{"compound": "Sc₃SnO", "space_group": "P4/mbm, #127", "method": "r²SCAN", "volume [Å³ per atom]": 18}
{"compound": "Dy3ZrN4", "space_group": "Cmmm", "method": "r²SCAN+rVV10", "volume [Å³ per atom]": 14}
{"compound": "Ti₂NbMo₂", "space_group": "I4/mmm, #139", "method": "r²SCAN", "volume [Å³ per atom]": 17}
{"compound": "Sn₈O₈(SO₄)₇(SeO₄)", "space_group": "C2, #5", "method": "r²SCANh", "volume [Å³ per atom]": 13}
{"compound": "NdGa3", "space_group": "P63/mmc", "method": "r²SCAN", "volume [Å³ per atom]": 20}
{"compound": "Na₅Gd₄Si₄O₁₆F", "space_group": "I4̄, #82", "method": "r²SCAN", "volume [Å³ per atom]": 12}
{"compound": "ZnGaAsS", "space_group": "Pmn2₁, #31", "method": "r²SCAN", "volume [Å³ per atom]": 21}
{"compound": "Ag4Ta7NbF48", "space_group": "P1", "method": "r²SCAN+D4", "volume [Å³ per atom]": 14}
{"compound": "SrMg3Cd8Zn4Te16", "space_group": "I-4", "method": "HSEsol", "volume [Å³ per atom]": 33}
{"compound": "brownmillerite Ca₂FeAlO₅", "method": "r²SCAN", "volume [Å³ per atom]": 12}
{"compound": "Pm₂Se₃", "space_group": "Pnma, #62", "method": "r²SCAN", "volume [Å³ per atom]": 26}
{"compound": "Bi2SiO5", "space_group": "Cmcm", "method": "r²SCAN", "volume [Å³ per atom]": 14}
{"compound": "Sr2MnCl6", "space_group": "P21/c", "method": "r²SCAN+U+rVV10", "volume [Å³ per atom]": 25}
{"compound": "Sr₁₆ScCr₇Sb₈O₄₈", "space_group": "I4/m, #87", "method": "r²SCAN+U", "volume [Å³ per atom]": 12}
{"compound": "YCuTe₂", "space_group": "I4̄2d, #122", "method": "r²SCAN+rVV10", "volume [Å³ per atom]": 33}
{"compound": "TiZnGa₂", "space_group": "P4/mmm, #123", "method": "r²SCAN", "volume [Å³ per atom]": 15}